Simulation summary

DFT-HSE06 predicts that a W interstitial (W_i) in GaAs (charge +2, spin 1, about C3v symmetry, nucleus: As with 4 Ga at 2.46 to 2.55 Å and 1 W at 2.85 Å, 2.85 Å from the atom with the most spin, mean of 3 alike) (remark: the isotropic part lacks core polarization; in a test radical the isotropic part was over 25% off the all-electron value) has an isotropic part of the ⁷⁵As hyperfine interaction of -4.17 MHz and an axial component T of the As-75 hyperfine tensor (A∥ = a_iso + 2T) of 6.58 MHz.